| Formula | Space group | Functional | ρλ product along the least favorable axis [×10⁻¹⁶ Ω m²] |
|---|---|---|---|
| La12AlSi5 | Immm | r²SCAN | 56.4 |